Computed values

* Zn4CdS4Se in I-4: WC (remark: doubtful: it includes the strain energy of another functional's geometry) enthalpy of mixing ΔH_mix from the I-4 end members Cd5S4Se and Zn5S4Se 5.379 meV atom⁻¹